We ran r2SCAN on orthorhombic lead magnesium tungstate and found that its theoretical electronic band gap is 2.75 eV. We ran r2SCAN on Zr2TlN (R-3m, rhombohedral) and found that its volumetric mass density is 9.34 g/cm³, its energy above the convex hull of competing phases is 27 meV/atom, its cohesion energy is 5.65 eV atom⁻¹ and its total DOS at the Fermi energy is 0.55 per eV per atom. As measured, Zr2TlN (M2AX (211 MAX phase), P63/mmc) has a density of 9.6 g/cm³ (theoretical density from lattice parameters).